Simulation summary

Crystal; System; Method; Remark; Result
clean (111) surface of silicon in its 2×2 adatom reconstruction; "reaction SiH2Br2(g) → SiH2Br* + Br* (dissociative adsorption; SiH2Br goes to the Si rest atom and Br to the Si adatom) at an adatom and the nearest rest atom (bare Si and bare Si), 1.54 nm² cell"; transition-state theory on r2SCAN+rVV10; "this method missed its lab check on barriers; a lower path may exist"; "log10 r (r in s⁻¹ per free site), from the gas phase at 1 Torr and 400 °C 1.8; log10 r (r in s⁻¹ per free site), from the gas phase at 1 Torr and 600 °C 1.8; log10 r (r in s⁻¹ per free site), from the gas phase at 1 Torr and 800 °C 1.8; log10 r (r in s⁻¹ per free site), from the gas phase at 1 Torr and 1000 °C 1.8; log10 k (s⁻¹) for barrier crossing from the adsorbed state, 400 °C 10.0; log10 k (s⁻¹) for barrier crossing from the adsorbed state, 600 °C 10.5"
α-cristobalite SiO2(101) at a single-silanol coverage of 4.9 groups/nm²; "etch step (*O)3SiF + HF(g) → (*O)2SiF2 + *OH (HF breaking the Si-O back bond; biaxially strained by +2%), 1.70 nm² cell"; transition-state theory on RPBE//r2SCAN+rVV10; "r2SCAN+rVV10 missed its lab check on barriers; a higher saddle may lie on the way"; "log₁₀ of the barrier-crossing rate (s⁻¹ per free site) from the gas phase at 250 °C and 1 Torr -8.4; log₁₀ of the barrier-crossing rate (s⁻¹ per free site) from the gas phase at 600 °C and 1 Torr -4.0; log₁₀ of the surface reaction rate constant k (s⁻¹) from the adsorbed state at 25 °C -12.3; log₁₀ of the surface reaction rate constant k (s⁻¹) from the adsorbed state at 250 °C -1.6; log₁₀ of the surface reaction rate constant k (s⁻¹) from the adsorbed state at 600 °C 4.1"
H-covered Ge(001)-2×1; "reaction AsH3(g) + H* → AsH2* + H2(g) (exchange with a surface group; the two bonds swap partners) at a surface Ge atom, 2.56 nm² cell"; transition-state theory on HSE06-D3(BJ)//r2SCAN+rVV10; not checked against measurements; "log10 r (r in s⁻¹ per free site), from the gas phase at 1 Torr and 300 °C -11.4; log10 r (r in s⁻¹ per free site), from the gas phase at 1 Torr and 400 °C -9.2; log10 r (r in s⁻¹ per free site), from the gas phase at 1 Torr and 500 °C -7.6; log10 k (s⁻¹) for barrier crossing from the adsorbed state, 300 °C -4.3; log10 k (s⁻¹) for barrier crossing from the adsorbed state, 400 °C -1.9; log10 k (s⁻¹) for barrier crossing from the adsorbed state, 500 °C 0.0"